Simulation summary

* [RhCl(CO)$_2$]2 + O$_2$ + CH$_3$OH thermal ALD of Rh on an Rh(111) substrate, reactants dosed in the order listed, doses: 10 Pa for 2 s then 100 Pa for 10 s then 100 Pa for 10 s, with 5 s purges: a mean-field microkinetic model on optB88-vdW//rev-vdW-DF2 (worse than guessing on published processes) (remark: this model missed its lab check; the model has no sink for the precursor's carbon, so any that stays limits growth; unlimited, CVD-like growth from an endless supply of gas) net GPC (Rh, 400 °C) 170 atoms/nm²